First-principles data

| Crystal | System | Theory | Remark | Result |
|---|---|---|---|---|
| a free-standing (110) film of 8 cation layers cut from polar orthorhombic (Pca21) ZrO2 | polar axis c, with 1 H2O taken up on each face per 37 Å² cell | one-shot HSE06 on r2SCAN+rVV10 orbitals and geometries | not checked against measurements; sensitive to the arrangement of H; the k-mesh can miss a band edge | energy from the valence band maximum to the vacuum level (average of both surfaces) 7.05 eV; electron affinity referenced to the mean vacuum level of the two surfaces 1.47 eV; theoretical energy band gap (counting any surface states) 5.59 eV |
| free-standing (10-11) film of 2 cation layers cut from hexagonal (P-3m1) La2O3 | indexed on a 3.9 × 3.9 × 6.1 Å cell, bare | HSE06 on r2SCAN+rVV10 geometries | not checked against measurements; the film left that phase as it relaxed, and what it became depends on the search; the k-mesh can miss a band edge | energy from the valence band maximum to the vacuum level (average of both surfaces) 5.59 eV; electron affinity referenced to the mean vacuum level of the two surfaces 1.22 eV; theoretical energy band gap (counting any surface states) 4.38 eV |
| a free-standing (101) film of 6 cation layers cut from rutile (P42/mnm) TiO2 | 2×1 cell, with 3 H2O taken up on each face per 50 Å² cell | one-shot HSE06 on r2SCAN+rVV10 orbitals and geometries | not checked against measurements; sensitive to the arrangement of H; the k-mesh can miss a band edge | ionisation energy I measured to the upper of the slab's two vacuum levels 7.03 eV; surface ionization potential on the side where the vacuum level lies lower 6.95 eV |
| slab model of the orthorhombic Pca21 Hf0.5Zr0.5O2 (101) surface (free-standing, 4 cation layers) | polar axis c, Hf and Zr in alternate planes, 1×2 cell, with 1 × (O²⁻ added on the positive face and O²⁻ taken off on the negative face) per 74 Å² cell | r2SCAN+rVV10 | not checked against measurements; it may have no barrier to the lower form; only metastable; the k-mesh can miss a band edge | ionisation energy of the positively polarised face 6.29 eV; VBM depth below the vacuum level of the negative polar face 6.12 eV; P+ surface electron affinity 2.45 eV; χ (P⁻ surface) 2.28 eV; theoretical energy band gap (counting any surface states) 3.84 eV |
| unsupported (010) nanosheet comprising 6 cationic layers of antipolar Pbca-HfO2 | indexed on a 10.0 × 5.2 × 5.0 Å cell, at -3% biaxial strain, bare | r2SCAN+rVV10 | not checked against measurements; the k-mesh can miss a band edge | energy from the valence band maximum to the vacuum level (average of both surfaces) 7.96 eV; electron affinity referenced to the mean vacuum level of the two surfaces 3.53 eV; theoretical energy band gap (counting any surface states) 4.43 eV |
| a free-standing (0001) film of 8 cation layers cut from layered hexagonal (P63/mmc) AlN | indexed on a 3.3 × 3.3 × 4.1 Å cell, bare | one-shot HSE06 on r2SCAN+rVV10 orbitals and geometries | not checked against measurements; the k-mesh can miss a band edge | energy from the valence band maximum to the vacuum level (average of both surfaces) 5.94 eV; electron affinity referenced to the mean vacuum level of the two surfaces 1.45 eV; theoretical energy band gap (counting any surface states) 4.49 eV |
| free-standing fluorite (Fm-3m) CeO2(110) slab with 8 cation layers | with 1 H2O taken up on each face per 42 Å² cell | one-shot HSE06 on r2SCAN+rVV10 orbitals and geometries | this method missed its lab check; sensitive to the arrangement of H; the k-mesh can miss a band edge | IP (bulk VBM, higher-vacuum-level side) 6.93 eV; ionisation energy I from bulk Ev at the face with lower E_vac 6.88 eV |
| a free-standing (110) film of 10 cation layers cut from rock salt (Fm-3m) MgO | 2×2 cell, with 2 NH3 taken up on each face per 50 Å² cell | one-shot HSE06 on r2SCAN+rVV10 orbitals and geometries | this method missed its lab check; sensitive to the arrangement of H; the k-mesh can miss a band edge | E_vac − E_VBM(bulk) averaged over both surfaces 6.55 eV |
| slab model of the orthorhombic Pca21 Hf0.5Zr0.5O2 (100) surface (free-standing, 6 cation layers) | polar axis c, Hf and Zr in alternate planes, 1×2 cell, bare, doped with 2 La for Hf and 1 O vacancy per 51 Å² cell, dopants in the middle layers | r2SCAN+rVV10 | not checked against measurements; the doped film is only metastable; the k-mesh can miss a band edge | ionisation energy (face with the higher vacuum level before doping) 7.10 eV; ionisation energy (face with the lower vacuum level before doping) 7.65 eV; electron affinity (face with the higher vacuum level before doping) 3.53 eV; electron affinity (face with the lower vacuum level before doping) 4.07 eV; theoretical energy band gap (counting any surface states) 3.57 eV |